| formula | space group | case | method | remark | result |
|---|---|---|---|---|---|
| AsPN2F4 | Cm | - | HSE06+D3 | - | volume 14.7 Å³/atom |
| Zr2Ru3PdSi3 (010) surface | Amm2 | film thickness 5.4 Å | HSE12s | doubtful: it includes the strain energy of another functional's geometry | surface formation energy 2.57 J/m2 |
| AuI | Cmme | Te substituting for I, 1 in 16 | r²SCAN+rVV10 | - | M_tot per cell 0.990 μB; largest single-site spin moment (m_max) 0.396 μB |
| RhPtSi | F-43m | zinc substitutional on platinum (Zn(Pt)), substituted fraction x = 1/8 | PBEsol+DMFT | - | max. long-lived d moment (PM state) 0.039 μB; largest instantaneous d-shell magnetic moment 1.166 μB |